[PET-OMat-S (machine-learned potential)] TiAg6Al5 (Cmmm): V/N = 17 Å³ per atom
[PBEsol] Zr2WNb2C5 (R-3m): N(E) within ~0.4 eV of E_F = 0.310 states/eV per atom
[r2SCAN] CsRbCu2F6 (I422), at 2 GPa: V/N = 15 Å³ per atom
[GAM] MnFe3PtNi (Pmm2), at 2.5 GPa: N(E) within ~0.2 eV of E_F = 0.738 states/eV per atom, spin polarization near E_F = -56.43 %, highest spin moment of any atom = 3.320 μ_B